- tetragonal Mg3RhAg2 (#123), (110) slab, 11.2 Å thick film: DFT-r2SCAN DOS within ~0.2 eV of E_F 0.358 states/eV per atom
- ScGeTe, (100) film, about 10 Å thick (on the ordered crystal's own axes), with Se for the outermost Te: BLYP (remark: doubtful) DOS within ~0.2 eV of E_F 0.371 states/eV per atom
- monoclinic V3Rh7 (#12), (110) slab, 14.5 Å thick film: vdW-DF3-opt2 DOS within ~0.2 eV of E_F 0.978 states/eV per atom
- La6ZnBi2 (P-62m), (10-10) surface, 7.5 Å film: HISS DOS within ~0.2 eV of E_F 1.311 states/eV per atom